DFT results

Formula, Space group, System, Method, Remark, Hole eff. mass (directional harmonic avg.) [m_0], experiment
K2TeCl6, Fm-3m, -, PBE, -, 1.437, -
HfKLaO6Ti, "Pmm2, no. 25", 2/2 superlattice, PBEsol, doubtful, 1.786, -
β-GaN, -, -, PBEsol+D3(BJ), -, 0.357, "GaN (wurtzite, P63mc): hole mass 0.8 m_e"
AlGaP2, P-4m2, 3 + 3 superlattice, revPBE, -, 0.280, -